{"compound": "SiTe2 (silicon ditelluride)", "space_group": "Ibam, no. 72", "system": "+1.5% equibiaxial strain in (001)", "method": "r²SCAN+D3(BJ)", "maximum first-shell bond length around silicon [angstrom]": 2.523, "out-of-plane strain ε⊥ for the (001) orientation [%]": -0.045}
{"compound": "Y2Fe4Si3Ge", "space_group": "Amm2, no. 38", "system": "+2.4% equibiaxial strain in (001)", "method": "r²SCAN", "maximum first-shell bond length around silicon [angstrom]": 2.269, "out-of-plane strain ε⊥ for the (001) orientation [%]": -1.837}
{"compound": "Cu2CdSiS2Te2", "space_group": "C2, no. 5", "system": "uniaxial strain ∥ [001]: -1%", "method": "HSE06", "maximum first-shell bond length around silicon [angstrom]": 2.161, "avg. transverse strain εT [%]": 0.381}
{"compound": "SnSi4Ge2C", "space_group": "Pm", "system": "-1% biaxial strain in the (001) plane", "method": "r²SCAN", "maximum first-shell bond length around silicon [angstrom]": 2.529, "out-of-plane strain ε⊥ for the (001) orientation [%]": 0.520}